Calculations on Li2C2 [Immm] with r2SCAN yield a formation energy of -0.08 eV/atom. As measured, it has a formation enthalpy of -14.2 kcal/mol (orthorhombic).